DFT results

DFT (r2SCAN) gives ZrSiYON glass (19.8 at.% Zr, 14 at.% Si, 5.1 at.% Y, 33 at.% O and 28.1 at.% N) (remark: a learned potential made the glass) a static dielectric constant of 20.910.
r2SCAN+rVV10 predicts that tantalum germanium oxide glass (Ge/(Ta+Ge) = 0.33) (remark: a learned potential made the glass) has a density of 6.38 g/cm³.
r2SCAN+rVV10 gives tantalum aluminum zirconium oxide glass (Al/(Ta+Al+Zr) = 0.16, Zr/(Ta+Al+Zr) = 0.1) (remark: a learned potential made the glass; this method failed its lab check; its conductivities tend to be low) a Allen-Feldman thermal conductivity at 300 K of 0.695 W/(m K) and a thermal diffusivity at 300 K of 0.317 mm²/s.
r2SCAN+rVV10 gives AlSiON glass (22.6 at.% Al, 19.3 at.% Si, 29.7 at.% O and 28.5 at.% N) (remark: a learned potential made the glass) an electronic dielectric constant of 3.35 and a static dielectric constant of 8.36.
r2SCAN+rVV10 gives ITZO glass (In:Zn:Sn = 42:33:25) (remark: a learned potential made the glass) a harmonic heat capacity (100 K) of 0.179 J/(g K), a harmonic heat capacity (150 K) of 0.259 J/(g K), a harmonic heat capacity (200 K) of 0.319 J/(g K), a harmonic heat capacity (250 K) of 0.363 J/(g K), a harmonic heat capacity (300 K) of 0.394 J/(g K) and a harmonic heat capacity (400 K) of 0.433 J/(g K).
hybrid DFT (HSE06) predicts that Fe on Si's site in amorphous Si4O5N2 (mean over sites) (remark: this method failed its lab check in oxides; a learned potential made the glass; HSE06 spreads holes too much in silica; the carrier often lies away from the defect) has a transition level above valence band (+1/0) of 0.19 eV and a transition level below conduction band (+1/0) of 5.27 eV.
DFT (r2SCAN) predicts that glassy Ta-Au-Ti (35 at.% Au and 9 at.% Ti, balance Ta) (remark: a learned potential made the glass) has a density of 15.957 g/cm³, a mean coordination of 12.23, a mean bond length of 2.940 Å and a formation energy of 0.020 eV/atom.
r2SCAN+rVV10 gives hafnium titanium silicon oxide glass (Hf0.53Ti0.25Si0.22O2) (remark: a learned potential made the glass) a Cahill-Pohl minimum thermal conductivity at 300 K of 0.98 W/(m K), a Cahill-Pohl minimum thermal conductivity at high temperature of 1.1 W/(m K), a longitudinal speed of sound of 5.04 km/s and a transverse speed of sound of 2.74 km/s.
r2SCAN+rVV10 predicts that silicon germanium oxide glass (Si0.65Ge0.35O2) (remark: a learned potential made the glass) has a harmonic heat capacity (100 K) of 0.240 J/(g K), a harmonic heat capacity (150 K) of 0.363 J/(g K), a harmonic heat capacity (200 K) of 0.465 J/(g K), a harmonic heat capacity (250 K) of 0.549 J/(g K), a harmonic heat capacity (300 K) of 0.619 J/(g K) and a harmonic heat capacity (400 K) of 0.725 J/(g K).
r2SCAN+rVV10 predicts that Te-Se-Ge-Ag glass (29 at.% Se, 16 at.% Ge and 13 at.% Ag, balance Te) (remark: a learned potential made the glass; this method failed its lab check; its conductivities tend to be low) has a Allen-Feldman thermal conductivity (100 K) of 0.136 W/(m K), a Allen-Feldman thermal conductivity (150 K) of 0.142 W/(m K), a Allen-Feldman thermal conductivity (200 K) of 0.144 W/(m K), a Allen-Feldman thermal conductivity (250 K) of 0.145 W/(m K), a Allen-Feldman thermal conductivity (400 K) of 0.146 W/(m K) and a Allen-Feldman thermal conductivity (500 K) of 0.146 W/(m K).
r2SCAN+rVV10 gives hafnium titanium aluminum oxide glass (Ti/(Hf+Ti+Al) = 0.18, Al/(Hf+Ti+Al) = 0.15) (remark: a learned potential made the glass) a density of 7.895 g/cm³, a Young's modulus of 152.989 GPa, a mean coordination of the cations of 6.145, a mean bond length of 2.052 Å and a formation energy of -3.587 eV/atom.
r2SCAN+rVV10 gives silicon boron magnesium oxide glass (B/(Si+B+Mg) = 0.32, Mg/(Si+B+Mg) = 0.12) (remark: a learned potential made the glass) a mean Born charge (B) of 2.22 e, a mean Born charge (Mg) of 2.00 e, a mean Born charge (O) of -1.60 e and a mean Born charge (Si) of 3.21 e.